Simulation summary

* ordered Rb0.5Na0.5BiF4 in P2/m: GGA-PBEsol bulk modulus 48 GPa
* Ca3MgO4 in P4/mmm: SevenNet-0 (machine-learned potential) bulk modulus 108 GPa
* indium in P6/mmm: PET-MAD-S 1.6 (machine-learned potential) bulk modulus 38 GPa [experiment: In (tetragonal, I4/mmm): bulk modulus 41.1 GPa (298 K)]
* potassium in Im-3m: GGA-PBEsol bulk modulus 4 GPa [experiment: bulk modulus 3.3 GPa (300 K)]
* Cu3Au-type Pt3Ni: DFT-LDA bulk modulus 291 GPa
* Sc3LaN in Pm-3m: PET-OMat-S (machine-learned potential) bulk modulus 64 GPa
* PdMg in P4/mmm: GGA-PBE bulk modulus 92 GPa
* Sc2GeSiO7 in Cm: rigid-ion Morse (force field) bulk modulus 162 GPa